Computed values

LaPdCuP<sub>2</sub> [No. 119] | r2SCAN | imaginary part of the dielectric constant due to interband transitions at 3 eV 13 | imaginary part of the dielectric constant due to interband transitions at 5 eV 7.9
RbMgSbSe<sub>3</sub> [No. 11] | r²SCAN+rVV10 | closest Mg–Se contact distance 2.56 Å | closest Sb–Se contact distance 2.60 Å | closest Rb–Se contact distance 3.46 Å
La<sub>3</sub>O<sub>2</sub>F<sub>5</sub> [No. 62] | r2SCAN | elastic constant C<sub>11</sub> 94.5 GPa | elastic constant C<sub>12</sub> 20.6 GPa | elastic constant C<sub>13</sub> 48.1 GPa | elastic constant C<sub>22</sub> 116 GPa | elastic constant C<sub>23</sub> 42.4 GPa | elastic constant C<sub>33</sub> 128 GPa
CaAgP [No. 189] | r2SCAN | partial DOS of Ca 3d states at E<sub>F</sub> per eV and Ca atom 0.001 | partial DOS of Ag 4d states at E<sub>F</sub> per eV and Ag atom 0.001 | partial DOS of P 3p states at E<sub>F</sub> per eV and P atom 0.004